Calculated properties

| compound | symmetry | method | real permittivity ε′ at 633 nm | imaginary part of the relative permittivity at 633 nm |
|---|---|---|---|---|
| Sc2ZrZnN | P4/mmm | r2SCAN | 13 | 16 |
| orthorhombic Zn₃La₇N₂ | Cmmm | r2SCAN | -6.7 | 18 |
| monoclinic GaEu | C2/m | r2SCAN | -1.9 | 19 |
| hexagonal Rh₁₉Ca₅P₁₂ | P6̄2m | r2SCAN | 5.1 | 23 |
| MnRhCuZn | I-4m2 | r2SCAN | -5.4 | 33 |
| Zr4AuC3 | P63/mmc | r2SCAN | 0.48 | 18 |
| C15 PbAu₂ | - | r2SCAN | -4.4 | 19 |
| orthorhombic RuTaZr₂ | Imm2 | r2SCAN | -0.30 | 31 |
| orthorhombic AlAu₈Mg₂ | Immm | r2SCAN | -16 | 14 |
| tetragonal Ir₂CrMo | P4/mmm | r2SCAN | 1.6 | 37 |
| Ce2Ru2Pb | Cmmm | r2SCAN | 1.2 | 33 |
| Ag5PdSe5 | C2/m | r2SCAN | -0.43 | 9.5 |
| hexagonal AlV₂B₆ | P6/mmm | r2SCAN | 0.84 | 24 |
| orthorhombic GaPt₃La₂ | Fmmm | r2SCAN | -0.45 | 13 |
| BaNiSn | P21/c | r2SCAN | 0.75 | 13 |
| Mn2Pd6B | Fm-3m | r2SCAN | -6.8 | 30 |